DFT results

TASK on r2SCAN+rVV10 geometries gives substitutionally As-doped HfS2 (P-3m1, 2.08% of S sites, 6.2×10²⁰ cm⁻³) (neutral dopants periodically arranged in the layered bulk, cell fixed to the undoped r2SCAN+rVV10 one, spin-orbit interaction omitted) (remark: not checked against measurements; the valence band edge is ill-defined) a theoretical mean energy of the lowest minority-spin As p level in the gap (above the valence band edge) of 0.17 eV, a theoretical bottom of the lowest minority-spin As p level in the gap (above the valence band edge) of 0.09 eV, a theoretical top of the lowest minority-spin As p level in the gap (above the valence band edge) of 0.33 eV, a filling of the lowest minority-spin As p level in the gap of 100 % and a share on As of the lowest minority-spin As p level in the gap of 30 %.
ωB97M-V/C-PCM//B3LYP-D4 gives HF-induced splitting of Ga(OH)F(H2O)-OGa(OH)2(H2O) (Ga2O3 model cluster) at its Ga–O bond with H3O⁺ as co-reactant under aqueous conditions (1 M pre-complexed etchant, +3 explicit H2O, new metal-ligand bond forms first) (remark: this method missed its lab check; the change with temperature is unreliable; the metal has fewer neighbors than in many solids, so may react far more easily than its film; the metal may hold too few waters; ωB97M-V's barriers on metals are below measured ones; forms with a further bridge, which can be much lower, were left out) a log10 of the Eyring rate per bond in s⁻¹ (80 °C, 1 mol/L of preassociated etchant) of 5.3.
DFT (r2SCAN) predicts that dissolved In in W2C in P-31m (rich limits set by the pure elements or spontaneous vacancies, ignoring other compounds) (remark: this method missed its lab check; this route is in doubt) has an equilibrium activation energy of diffusion by W vacancies, from its most stable site (W-rich) of 4.15 eV and an equilibrium activation energy of diffusion by W vacancies, from its most stable site (C-rich) of 4.11 eV.
r2SCAN with semicore states predicts that an O atom (bonded to 1 In, 1 Ga and 2 Zn at 1.93 to 2.23 Å) in a-InGaZnO (In:Ga:Zn = 5:1:3) (defect-free, melt-quenched sample 5) (remark: such values missed their lab check; a learned potential made the glass) has a quadrupole coupling C_Q of ¹⁷O of -3.08 MHz.